orthorhombic Zn2Mg2KAsO3 in Amm2 / DFT (LDA) (remark: doubtful: it includes the strain energy of another functional's geometry) / energy relative to the composition-weighted average of KZn4AsO3 and KMg4AsO3 in their P-6m2 forms: -39.66 meV per atom